DFT results

Calculations on the (201) facet of BiNb₇ (Pm3̄) with DFT-r2SCAN yield a work function of 3.8 eV.